When the reaction OH* + benzotriazole → C6H4N3* + H2O on methylated a-SiO2 slab modeling SiOCH, bearing 2.8 Si-CH3 groups and 1.4 OH groups per nm² (1.45 nm² cell, gas at 10 Pa) is calculated with transition-state theory on optB88-vdW//r²SCAN+rVV10 (remark: r2SCAN+rVV10 missed its lab check on sticking probabilities; one patch of a glass that a learned potential made; the slab may have a lower form), the log10(net TOF / s⁻¹) at 150 °C, without competing reactions is -7.1, the log10(net TOF / s⁻¹) at 250 °C, without competing reactions is -6.1, the log10(net TOF / s⁻¹) at 350 °C, without competing reactions is -5.5 and the log10(net TOF / s⁻¹) at 450 °C, without competing reactions is -5.0.

We ran transition-state theory on ωB97M-V//r²SCAN+rVV10 on the reaction N-H* + HfCpCl3 → N-Hf(C5H5)Cl2* + HCl (HfCpCl3 = trichloro(cyclopentadienyl)hafnium) at a full inhibitor layer of acetic acid (bound by AcOH + NH2* → C2H3O2* + NH3; 4.3 per nm²) on amorphous Si3N4 with 4.3 NH2 and 4.3 NH per nm² (1.16 nm² cell, gas at 10 Pa) (remark: not checked against measurements; its edge-sharing tetrahedra may be unusually reactive; one patch of a glass that a learned potential made; the slab has a lower form; with estimated vibrations) and found that its log10(net TOF / s⁻¹) at 150 °C, without competing reactions is -11.2, its log10(net TOF / s⁻¹) at 250 °C, without competing reactions is -9.8 and its log10(net TOF / s⁻¹) at 350 °C, without competing reactions is -8.8.

When the reaction O-H* + MoO2Cl2 → O-MoO2Cl* + HCl at a full inhibitor layer of CF3C2H4SH (bound by CF3C2H4SH + OH* → C3H4SF3* + H2O; 2.7 per nm²) on a-Al2O3 with a surface OH coverage of 7.2 per nm² (1.11 nm² cell, gas at 10 Pa) is calculated with transition-state theory on rev-vdW-DF2//r²SCAN+rVV10 (remark: not checked against measurements; an unconfirmed saddle; one patch of a glass that a learned potential made; the separated products may be too high; the slab has a lower form; with estimated vibrations), the log10(net TOF / s⁻¹) at 250 °C, without competing reactions is -2.9, the log10(net TOF / s⁻¹) at 400 °C, without competing reactions is -2.4 and the log10(net TOF / s⁻¹) at 550 °C, without competing reactions is -1.9.

We ran transition-state theory on r²SCAN+rVV10 on the reaction HfCp2Cl2 → C10H9Cl2Hf* + H* (by C-H scission; HfCp2Cl2 = dichlorobis(cyclopentadienyl)hafnium) at a full inhibitor layer of (dimethylamino)trimethylsilane (bound by SiMe3(NMe2) → SiC5H14N* + ½ H2; 1.9 per nm²) on bare Ru(0001) slab (1.57 nm² cell, gas at 10 Pa) (remark: not checked against measurements; an unconfirmed saddle; assumes that the H is carried off; the inhibitors move aside, over an unknown barrier; with estimated vibrations) and found that its log10(net TOF / s⁻¹) at 150 °C, without competing reactions is 3.9, its log10(net TOF / s⁻¹) at 250 °C, without competing reactions is 3.2 and its log10(net TOF / s⁻¹) at 350 °C, without competing reactions is 2.5.